Computed values

Crystal, Case, Functional, Remark, Quadrupole coupling C_Q of ¹⁷O [MHz]
a-InGaZnO₄ model prepared by cooling at 3 K/ps, "O atom (bonded to 2 In and 1 Ga; 3.55 Å from the defect) at interstitial H (charge +1; as a hydroxyl; nearest metals Zn at 2.4 Å, In at 2.6 Å, In at 2.7 Å, In at 2.8 Å and In at 2.8 Å)", LAK on r2SCAN geometries, such values missed their lab check; a learned potential made the glass, 5.58